First-principles data

crystal	space group	case	method	remark	result
monoclinic ZrO₂	-	tantalum–strontium complex (Ta_Zr–Sr_Zr), charge -2, spin 1/2, about C1 symmetry, nucleus: O with 1 Zr at 1.99 Å, 1 Ta at 2.00 Å and 1 Sr at 2.44 Å, 2.0 Å from the atom with the most spin	HSE06	-	¹⁷O A-tensor eigenvalue of smallest magnitude 1.98 MHz; ¹⁷O HFC principal value A_ii (second largest in magnitude) 7.99 MHz; ¹⁷O principal hyperfine coupling constant (largest in magnitude) 9.37 MHz; core-polarization contribution to the ¹⁷O isotropic hyperfine coupling constant -0.59 MHz
one Se atom on free-standing graphene with a trivacancy	-	at the top of the permeation barrier	r²SCAN+rVV10	bonds of the sheet break open; within the noise	harmonic wavenumber of the guest with the sheet held still, 3rd highest mode, negative if imaginary -92 cm⁻¹
α-cristobalite SiO2(101) with 4.9 single silanols per nm²	-	etch step (*O)SiF(CH3)2 + HF(g) → *OH + SiF2(CH3)2(g) (HF breaking the last Si-O back bond), 1.63 nm² cell	RPBE//r²SCAN+rVV10	not checked against measurements	adsorption energy E_ads before reaction (negative = exothermic) -0.22 eV; reaction energy from separated reactants to separated products -0.36 eV; reaction energy from separated reactants to adsorbed products -0.28 eV; E_des of the gaseous product -0.08 eV
amorphous In-Ga oxide (In:Ga = 1:2)	-	Ga atom (bonded to 4 O; 3.95 Å from the defect) (the higher in coupling of 2 such) at interstitial H (charge -1; as a hydroxyl; nearest metals Ga at 2.5 Å, In at 2.7 Å, Ga at 3.1 Å, In at 3.2 Å and Ga at 3.2 Å)	HSE06 on r²SCAN geometries	such values missed their lab check; a learned potential made the glass; the structure isn't a minimum in HSE06; metals trap two of the electrons, and in HSE06 such forms are almost never as stable as charge +1; includes a lasting rearrangement of the glass	⁷¹Ga C_Q 19.0 MHz
amorphous In-Ga-Zn-O (In:Ga:Zn = 3:1:1)	-	O atom (bonded to 3 In and 1 Zn; 2.80 Å from the defect) at an O vacancy holding one H (charge -1; as H on metal; the missing O was bonded to 3 In and 1 Ga; nearest metals Ga at 1.6 Å, In at 1.8 Å, In at 2.3 Å, In at 2.7 Å and In at 3.4 Å)	r²SCAN	not checked against measurements; a learned potential made the glass; metals trap two of the electrons, and in HSE06 such forms are almost never as stable as charge +1; without the cell's charged background, about 0.2 eV higher per unit of positive charge; with the core hole its sign may differ	initial-state contribution to the O 1s binding energy shift from the average over O atoms in the defect-free film 0.25 eV; initial-state O 1s core-level shift (CLS) from the same atom's binding energy in the pristine structure 0.24 eV
4H-SiC	No. 186	titanium–arsenic complex (Ti_Si–As_Si), 4H polytype, charge 0, spin 1/2, on the hexagonal site of Si and the quasi-cubic site of Si, about Cs symmetry, nucleus: C with 3 Si at 1.89 to 1.91 Å and 1 As at 1.94 Å, 4.96 Å from the atom with the most spin	r²SCAN on HSE06 geometries	in a test radical the isotropic part was over 25% off the all-electron value	carbon-13 contact hyperfine coupling 18.4 MHz; b(¹³C) (where A∥ = a + 2b) 2.36 MHz
AlN	No. 186	Mg interstitial at the a+c mixed threading dislocation core, slip vector 1/3⟨11-23⟩, slip plane (11̄00), line sense [0001], minimum-energy core found, single defect in a cell 10.0 Å long along the line	r²SCAN	-	nearest-neighbor distance of Mg in bulk, q = +2 2.01 Å; q_Löwdin(Mg), bulk, defect charge +2 1.74 e
Eu-doped polar orthorhombic HfO₂ (Pca2₁) with Eu on 18.8% of cation sites and charge-compensating vacancies on 4.69% of O sites	-	relaxed lattice parameters and positions (zero stress), one Hf₂₆Eu₆O₆₁ SQS, no configurational averaging	r²SCAN+rVV10	not checked against measurements; the polar phase is strongly distorted; a more distorted form of the stress-free polar phase is lower	average high-frequency dielectric constant ε_∞ 4.58
β-ZrF₄(100) surface	-	reaction Zr* + PEt3(g) → Zr(PEt3)* at a top Zr atom (originally bonded to 6 F), surface area of 1.54 nm² per cell	rev-vdW-DF2//r²SCAN+rVV10	not checked against measurements	ligand-uptake reaction energy -1.58 eV
monoclinic HfO2	P21/c	Ti on Hf's site next to interstitial N, charge +2, C1 symmetry, local vibrational mode: the 2nd highest of 2, an asymmetric O-N-O stretch	r²SCAN	its lab check passed, but had no case like this	harmonic ¹⁴N → ¹⁵N isotope shift for the defect N atom -19.0 cm⁻¹
amorphous In-Ga-Zn-O (In:Ga:Zn = 1:4:1)	-	O atom (neighbours Ga at 1.88 Å (which has 4 O), Ga at 1.95 Å (5 O), Ga at 1.95 Å (4 O); 3.85 Å from the defect) at an O vacancy (charge 0; the missing O was bonded to 2 Ga and 1 Zn; nearest metals Ga at 1.5 Å, Ga at 1.6 Å, Zn at 2.7 Å, Ga at 3.0 Å and Ga at 3.5 Å), convolved with a 1 eV broadening function, energies calibrated on the observed peak of ZnO	r²SCAN with half a core hole	such values missed their lab check; a learned potential made the glass	X-ray absorption onset E_onset at the O K edge (0.25 Mb criterion) 532.92 eV; normalized first moment of the O K-edge XAS spectrum over 528–548 eV 538.81 eV; E_peak of the O K-edge absorption (single peak) 535.9 eV
V_O+NH defect near the interface of monoclinic-phase HfO₂(001) on amorphous SiO₂	-	2.0 Å into the a-SiO₂ from interface 1	HISS	one site in one model; a nearby site is lower; a lower state of another sort isn't counted; not checked against measurements	binding energy (positive if bound) relative to a free NH radical, charge 0 before and after 6.59 eV; binding energy (positive if bound) relative to a free NH radical (Fermi level at the CBM of monoclinic HfO2) 6.59 eV
HF-induced splitting of Cd(OH)(H₂O)₂-SeH (CdSe model cluster) at its Cd–Se bond under aqueous conditions	-	with 3 extra explicit water molecules and 1 M etchant, via a direct route with no adduct, other than the lowest route identified	LC-ωPBE-D3(BJ)/SMD//B3LYP-D4	this method missed its lab check; the metal has fewer neighbors than in many solids, so may react far more easily than its film; the metal may hold too few waters; ωB97M-V's barriers on metals are below measured ones	Δ‡G at 25 °C (greatest increase from the reactants or any preceding local minimum) 65.7 kJ mol⁻¹
RuCl₂(CO)₃(a) → RuCl(CO)₃(a) + Cl(a) on the Ru(0001) surface with a preadsorbed zinc density of 15.7 atoms/nm²	-	in-plane cell area 1.02 nm²	optB88-vdW//rev-vdW-DF2	the same calculation in rev-vdW-DF2 missed its lab check on clean surfaces' barriers	apparent activation energy relative to the gas-phase reactant -2.17 eV; transition-state energy relative to that on the clean surface, both referenced to the gas phase 2.55 eV
β-Ga2O3	C2/m	Fe on Ga's site next to Mg on Ga's site, in its lowest form at each charge	r²SCAN	the supercell may bias an open shell's anisotropy; not checked against measurements	P_min (q = +1, E_F at VBM), lowest principal value of the elastic dipole tensor P_ij (P > 0 for expansion) -1.9 eV; intermediate principal value of the elastic dipole tensor (positive = expansive) for charge state +1, Fermi level at the VBM -1.0 eV; maximum eigenvalue of the elastic dipole tensor P_ij for q = +1 and E_F = E_VBM (positive = expansive) -0.9 eV
amorphous In-Ga-Zn-O (In:Ga:Zn = 2:1:3)	-	In atom (bonded to 6 O at 2.10 to 2.53 Å), pristine, quenched model 7	r²SCAN with semicore states	such values missed their lab check, which had only other elements; a learned potential made the glass	¹¹⁵In C_Q 184 MHz
β-Si₃N₄(101̄0) with a mixed termination of 4.5 NH₂ nm⁻² and 4.5 NH nm⁻²	-	etch step (*N)2SiF2 + HF(g) → (*N)SiF3 + *NH (HF breaking the Si-N back bond, with a neighbouring group of the surface as the proton's relay; once the site has reacted with 1 HF), simulation cell of 1.32 nm²	HSE06-D3(BJ)//r²SCAN+rVV10	not checked against measurements	adsorption energy E_ads before reaction (negative = exothermic) -0.87 eV; E(product) − E(separated reactants) -1.02 eV
Pt₂Si	No. 139	freestanding [100]-oriented nanowire, 0.63 nm in diameter,, 8-atom Pt₅Si₃ repeat unit	RPBE on rescaled r²SCAN geometries	not checked against measurements; partly reconstructed from the ideal cut	energy per atom relative to the bulk crystal at 0 K (excess atoms referenced to diamond-structure Si) 0.803 eV per atom; nominal-area surface energy γ (0 K, excess atoms at the chemical potential of bulk Si in the diamond structure) 1.28 J/m^2
O₂/porous graphene (one molecule, free-standing sheet, one C6 ring removed, 6 rim atoms with one H each)	-	-	HSE06-D3(BJ) on r²SCAN+rVV10 geometries	r2SCAN+rVV10 missed its lab check on the few such cases measured; the gas may also react with the sheet	ΔE_ads in the physisorption well (negative when bound) -0.092 eV
InGaZnO4 (R3m) with I on 2.78% of the O sites (1.4×10²¹ cm⁻³)	-	crystal with Ga and Zn in separate layers, periodic array of neutral dopants, site beside 1 Ga and 3 Zn, at the undoped r2SCAN lattice, no spin-orbit coupling	TASK on r²SCAN geometries	not checked against measurements	E_F relative to the CB edge (undoped host, rigid bands, equal number of added electrons) 1.249 eV; rigid-band density of states at the Fermi level of the undoped host at the same electron concentration 2.1e+21 per eV per cm³
sphalerite-structure GaN:Sb (16.7 at.% of cations)	-	relaxed lattice parameters and positions (zero stress), one Ga₄₀Sb₈N₄₈ SQS, no configurational averaging	LDA	not checked against measurements	unit-cell dimension a 4.562 Å
amorphous InGaZnO₄ surface with 6.9 OH groups per nm²	-	band of the bend of OH bonded to Ga and In (the lower in wavenumber of 2 such; one mode per cell) at the reacting site after the step O-H* + TiCl4 → O-TiCl3* + HCl, in-plane cell area of 1.2 nm²	rev-vdW-DF2	such values missed their lab check in r2SCAN+rVV10; one small patch, and a learned potential made the glass; the product may have lower forms	harmonic vibrational frequency 583 cm⁻¹
free-standing TiO₂(110) thin film (rutile, P42/mnm, 6 cation layers)	-	2×1 cell, bare, 1 Ta on Ti sites and 1 N on O sites per 38 Å² cell, dopants in the middle layers	one-shot HSE06 on r²SCAN+rVV10 orbitals and geometries	not checked against measurements; the k-mesh can miss a band edge	E_vac − E_VBM at the surface with the higher E_vac 8.00 eV; ionization energy (IE) on the side with the lower vacuum energy 7.87 eV
surface reaction CH₃CHI_ads → CH₂CHI_ads + H_ads on single-crystal Pt(111)	-	-	r²SCAN+rVV10//rev-vdW-DF2	not checked against measurements	reaction energy for separately adsorbed reactants and products -0.13 eV
CoSi₂	No. 225	decohesion at a (111) layer of zirconium atoms substituting for cobalt, fluorite-type structure, 2.05 Zr per nm² (1 per 4 primitive surface cells), charge-neutral cell, cleaved between atomic planes 1.53 Å apart, Si-terminated on both sides, Zr on the relaxed surface after cleavage	r²SCAN	-	net Bader charge of zirconium 1.42 e; nearest Zr–Si separation 2.647 Å; Zr height above the topmost host atom -0.20 Å
the reaction HCOOH* + Cl* → HCOO* + HCl* on Mo(321) precovered with 7.2 Cl per nm²	-	1.11 nm² cell	harmonic transition-state theory on optB88-vdW//rev-vdW-DF2	the same calculation in rev-vdW-DF2 missed its lab check on clean surfaces' barriers; the layer rearranges into a higher form than its reference, and a lower one may exist; the barrier may be too high, as the path starts above the reactants' lowest state	log10(k_f/s⁻¹) at 200 °C, per site at unit coverages -4.0; log10(k_f/s⁻¹) at 300 °C, per site at unit coverages -0.9; log10(k_f/s⁻¹) at 400 °C, per site at unit coverages 1.3
Cu₂O(111) (clean surface)	-	surface Cu atom (bonded to 2 H and O, and to B of the adsorbate; 0.5 Å below the adsorbate-free surface's top heavy atom) beside reacted B2H6 (rearranged), at a coverage of 0.81/nm²	PBEsol ΔSCF on r²SCAN+rVV10 geometries	its lab check passed, but had no case like this; another termination may be more stable; the surface is metastable, as it has a lower form; includes a rearrangement of the slab; other products may be lower; less sure for a transition metal in a compound	Cu 2p3/2 relative binding energy (substrate line set to zero) 0.50 eV
TiSi₂	No. 63	one B atom captured by the Si monovacancy, lowest-energy Si site, B coordinated by 2 Si and 6 Ti	r²SCAN	-	net Bader charge of boron -1.52 e; Bader atomic volume of boron 14.6 Å³
orthorhombic Hf0.5Zr0.5O2(100) on amorphous SiO2	-	O atom (bonded to 1 Si at 1.63 Å, 1 Zr at 2.05 Å and 1 Hf at 2.77 Å; 4.1 Å from the defect's centre; at the interface) at an O vacancy with added 2 H (charge 0; 0.3 Å into the amorphous SiO2 from the interface) in a stack	r²SCAN ΔSCF on HSE06 geometries	atoms' shifts narrowly missed their lab check; one small model of the interface; the alloy is an ordered stand-in; atoms move off their sites	O 1s core-level shift relative to the same atom in the defect-free structure -0.05 eV
SiH₂Cl₂* → SiHCl₂* + H* over Si-terminated TaSi₂(101̄2) in the presence of 3.9 N(CH₃)₂ per nm²	-	in-plane cell area 1.53 nm²	harmonic transition-state theory on r²SCAN+rVV10//rev-vdW-DF2	the same calculation in rev-vdW-DF2 missed its lab check on clean surfaces' barriers; the layer rearranges into a higher form than its reference, and a lower one may exist; the surface itself rearranges; getting through the layer probably has a higher barrier	log10 of the reverse rate constant in s⁻¹ at 300 °C, per site at unit coverages 9.6
ZrSi₂	No. 63	sulfur hopping between interstitial positions, in its equilibrium configuration S kicks out a host Si atom and occupies its site	r²SCAN+rVV10 on rescaled r²SCAN geometries	not checked against measurements	diffusion barrier along [100] without ZPE correction 1.13 eV; migration energy E_m along [100] including r2SCAN ZPE 1.12 eV
cubic Sc2O3	Ia-3	N on O's site, charge +2, C1 symmetry, atom: the defect's N, with 1 O and 3 Sc as neighbours	r²SCAN	-	ω_E (stiffest axis, all other atoms clamped) 790 cm⁻¹; Einstein wavenumber along the intermediate principal axis (all other atoms fixed) 495 cm⁻¹; single-atom vibrational frequency in the softest direction with all other atoms frozen 232 cm⁻¹